Formula; Case; Theory; Remark; C 1s core-level shift (CLS) from the C site with 3 H and one N as bonded neighbors in gas-phase Hf(C5H5)(NMe2)3 [eV]; Initial-state component of the C 1s chemical shift with respect to C with one N and 3 H neighbours in cyclopentadienyl tris(dimethylamino)hafnium vapour [eV]; C 1s final-state shift with respect to C bonded to 3 H and N in the free HfCp(NMe2)3 molecule [eV]
amorphous SiO2 with 4.1 F per nm²; "C atom (bonded to 3 H and N; one of 6 alike) of intact adsorbed HfCp(NMe2)3, coverage 0.69 per nm²"; r2SCAN ΔSCF on r2SCAN+rVV10 geometries; "not checked against measurements; one small patch, and a learned potential made the glass; the surface is metastable, as it has a lower form"; 0.58; 1.08; -0.50